DFT results

* LaIr<sub>2</sub>Ga<sub>2</sub> (space group #139): OFR2 mean density of states in a window of roughly ±0.2 eV centred on E<sub>F</sub> 0.456 states/eV per atom
* La2Rh3Ge (space group R-3m), -1.5% biaxial strain in the (0001) plane: HSEsol mean density of states in a window of roughly ±0.2 eV centred on E<sub>F</sub> 0.409 states/eV per atom, E(ε) − E(0) 5.570 meV atom⁻¹, average of the two in-plane principal stresses (tension taken as positive) -3.288 GPa
* TiMo<sub>7</sub> (space group #123), -3% biaxial strain in the (001) plane: WC mean density of states in a window of roughly ±0.2 eV centred on E<sub>F</sub> 0.516 states/eV per atom
* Ti4ZnInN2 (space group P-6m2), -3% uniaxial strain along [1-100], other dimensions held: DFT-HSE06 mean density of states in a window of roughly ±0.2 eV centred on E<sub>F</sub> 0.352 states/eV per atom, E(ε) − E(0) 11.94 meV atom⁻¹, σ<sub>uniaxial</sub> (tensile > 0) -9.407 GPa